Calculated properties

Q: What does HISS give for an undercoordinated C atom with three Si neighbours near the interface of 4H-SiC/SiO2 on the polar faces of the 4H-SiC (1.0 Å deep in 4H-SiC, interface 2, C-face (000-1) 4H-SiC/SiO2) (remark: one site in one model; the same calculation in HSE06 failed its lab check)?
A: The disproportionation energy U_eff for 2 D^q → D^(q+1) + D^(q−1), q = 0 is 2.35 eV.

Task: estimate the HSE06 (relaxed in HSE06) result for the self-trapped-hole peroxide state (q = +2) in a-In-Ga-Zn-O with In:Ga:Zn = 2:1:2 (on atoms within a few Å of an O site at the top of the valence band, originally bonded to Ga at 1.90 Å, Zn at 1.94 Å, Zn at 2.04 Å, In at 2.11 Å) (remark: a learned potential made the glass; not checked against measurements, and a related check on crystals missed; one site in one model; includes a lasting rearrangement of the glass).
Answer: effective correlation energy U -0.49 eV

Task: estimate the r2SCAN meta-GGA result for interstitial O in amorphous In-Ga-Zn-O with an In:Ga:Zn atomic ratio of 1:3:6 (site where the 0 charge state forms a peroxide anion, each O coordinated to two Zn, at 1.96 and 1.98 Å for one O and 2.01 and 2.07 Å for the other) (remark: a learned potential made the glass; not checked against measurements, and a related check on crystals missed; a single hole may be bound too weakly; one site in one model; includes a lasting rearrangement of the glass).
Answer: effective correlation energy U 0.09 eV

Task: estimate the HISS result for the self-trapped-hole peroxide state (q = +2) in a-In-Ga-Zn-O with In:Ga:Zn = 1:1:2 (in a few-Å radius around an O site at the VB edge, original nearest neighbors Zn 1.88 Å, Zn 1.90 Å, Zn 1.91 Å) (remark: a learned potential made the glass; not checked against measurements, and a related check on crystals missed; a single hole may be bound too weakly; one site in one model; includes a lasting rearrangement of the glass).
Answer: effective correlation energy U -0.24 eV

Q: What does HSE06 (relaxed in HSE06) give for N on O's site in amorphous InGaZnO4 (cooled at 3 K/ps) (at an O site originally bonded to Ga at 1.85 Å, Zn at 1.97 Å, Zn at 2.14 Å, In at 2.21 Å) (remark: a learned potential made the glass; not checked against measurements, and a related check on crystals missed; one site in one model; includes a lasting rearrangement of the glass)?
A: The effective correlation energy U is 0.20 eV.

Q: What does HSE06 (relaxed in HSE06) give for O_i defect in amorphous In-Zn oxide, cation ratio In:Zn = 2:1 (at a site where it rests at charge 0 as a peroxide ion, with O bonded to Zn at 2.02 Å, In at 2.31 Å, and O bonded to In at 2.12 Å, Zn at 2.15 Å, Zn at 2.16 Å) (remark: a learned potential made the glass; not checked against measurements, and a related check on crystals missed; one site in one model; a lower form of another sort isn't counted)?
A: The effective correlation energy U is -1.00 eV.

Q: What does HISS give for an interstitial O2 molecule in amorphous In-Zn oxide (In:Zn = 1:3) (at a site beside a void where it rests at charge 0 as a triplet O2 molecule, with O bonded to no metal, and O bonded to Zn at 2.47 Å) (remark: a learned potential made the glass; not checked against measurements, and a related check on crystals missed; one site in one model; includes a lasting rearrangement of the glass)?
A: The effective correlation energy U is 0.31 eV.

Q: What does TASK give for an O vacancy near the interface of amorphous Al2O3 on amorphous InGaZnO4 (0.7 Å into the amorphous InGaZnO4 from interface 2, at a site bonded to 1 Al + 1 Ga + 1 In) (remark: one site in one model; not converged with the cell's size; a lower structure may be missing; the same calculation in HSE06 missed its lab check)?
A: The disproportionation energy U_eff for 2 D^q → D^(q+1) + D^(q−1), q = +1 is -2.30 eV.